Calculated properties

amorphous InGaZnO4 (cooled at 270 K/ps), O atom (bonded to 2 In and 1 Ga; 3.86 Å from the defect) at interstitial H (charge -1; as a hydroxyl; nearest metals Zn at 2.3 Å, In at 2.5 Å, In at 2.6 Å, In at 2.7 Å and In at 2.9 Å) by LAK on r²SCAN geometries (remark: such values missed their lab check; a learned potential made the glass; metals trap two of the electrons, and in HSE06 such forms are almost never as stable as charge +1) -> NQCC C_Q for ¹⁷O 4.58 MHz